Compound, Case, Method, Remark, Thermodynamic transition level ε(0/-1) referenced to the valence band maximum of monoclinic HfO₂ [eV]
O vacancy with added F near the interface of monoclinic HfO₂(001) on amorphous SiO₂, at a depth of 0.8 Å in monoclinic HfO₂ from interface 2, DFT-HSE06, one site in one model; includes a wider rearrangement of the stack; this method missed its lab check, 5.24